When a neutral vacant Nb site (site 2 of 2) in orthorhombic MoNb2S8V (space group Pmm2) (24-atom cell) is calculated with r2SCAN+D3(BJ), the average outward relaxation of the first-neighbor shell around the defect is -0.084 Å and the displacement d_max of the most displaced host atom is 0.525 Å.